{"compound": "Cu2HgGeS2Se2", "space_group": "Fmm2", "method": "DFT (r2SCAN)", "enthalpy of formation [eV per atom]": -0.34}
{"compound": "La2Au", "space_group": "P-3m1", "method": "PET-OMat-S (machine-learned potential)", "bulk modulus B [GPa]": 34}
{"compound": "Sr5SeS3Te", "space_group": "Cm", "method": "RS-DDH", "calculated band gap Eg [eV]": 3.52}
{"compound": "AlVGe (aluminum vanadium germanide)", "space_group": "P4/nmm", "method": "SevenNet-l3i5 (machine-learned potential)", "remark": "without LO-TO splitting", "ω_max(Γ) [cm⁻¹]": 364}
{"compound": "AlInPSb", "space_group": "Pmm2", "system": "biaxially strained by -3% in the (001) plane, cell otherwise fixed", "method": "DFT (LDA)", "strain energy [meV atom⁻¹]": 22.73, "half-trace of the in-plane stress tensor (compression negative) [GPa]": -4.903}
{"compound": "TiP2O6F2", "space_group": "P-3m1", "system": "ε_biax = -0.75% in the (0001) plane", "method": "HSE06+D3", "calculated lowest direct bandgap [eV]": 4.185, "strain energy [meV atom⁻¹]": 1.398, "half-trace of the in-plane stress tensor (compression negative) [GPa]": -1.984}
{"compound": "PbH4O2BrCl", "space_group": "Cm", "method": "DFT (PBEsol)", "hole effective mass (harmonic mean over directions) [m_0]": 1.802, "GH [GPa]": 2.47, "isotropic Young's modulus in the Voigt–Reuss–Hill (VRH) scheme [GPa]": 6.78, "Poisson's ratio from the Hill-averaged bulk and shear moduli": 0.371, "longitudinal sound velocity vl (polycrystalline) [km s⁻¹]": 1.867}
{"compound": "Fe3N2 (iron nitride)", "space_group": "I4/mmm", "system": "ε_[100] = +1.5%, uniaxial", "method": "LDA (VWN)", "remark": "not the ground state", "magnetic moment [μB/atom]": 0.00}